First-principles data

| Compound | Symmetry | Case | Functional | Remark | Result | experiment |
|---|---|---|---|---|---|---|
| CaCdSSe | Pmm2 | Ga substituting for Cd, 25% Ga | HSE06 hybrid DFT | - | theoretical widest gap near the Fermi level 1.737 eV; theoretical gap between filled and empty levels 0.000 eV | - |
| Sn₃Si₅ | R3 | - | SevenNet-0 (machine-learned potential) | - | formation energy 0.31 eV per atom | - |
| TlBi2 | P6/mmm | Ge substituting for Tl, 1 in 12 | DFT (PBE) | - | substitution energy 1.00 eV | - |
| Cd₂HgSTe₂ | Imm2 | (010) face, slab thickness = 4.5 Å | HSE06@PBE | - | theoretical smallest direct gap 1.874 eV | - |
| AlB2-type HfB2 | P6/mmm | - | DFT (PBEsol) | - | lattice constant a 3.125 Å; lattice constant c 3.452 Å | a = 3.142, c = 3.476 Å (hexagonal) |
| Fe₂CoNiB₂ | Fmm2 | (110) face, slab thickness = 3.6 Å | DFT (PBE) | - | surface energy 2.33 J/m² | - |
| InGa₂Al₃N₆ | P3m1 | neutral hydrogen at an interstitial site, 36-atom host supercell, chemical potentials taken from the elemental phases | DFT (PBEsol) | - | formation energy 1.66 eV | - |
| Ga₂SeS | - | two-dimensional (2D) nanosheet | PET-OMAD-S (machine-learned potential) | - | mean in-plane Young's modulus of the sheet 70.85 N/m | - |
| SnSi₅C₆ | C2 | neutral silicon-on-carbon antisite defect (site 3 of 3), 36-atom host supercell, chemical potentials taken from the elemental phases | PBEsol+D3 | doubtful: it includes the strain energy of another functional's geometry | formation energy 2.97 eV | - |
| Li6CdTl5 | P3m1 | - | DFT (PBEsol) | - | density of states within about 0.4 eV of the Fermi level 0.348 states/eV per atom | - |
| Li₄Ta₃NbO₁₂ | R3 | - | SevenNet-l3i5+D3(BJ) (machine-learned potential) | - | transverse speed of sound in a polycrystal 3.119 km/s; elastic Debye temperature 469.8 K | - |
| GeScBiTe4 | I-4m2 | - | DFT (PBEsol) | - | formation energy -0.41 eV per atom | - |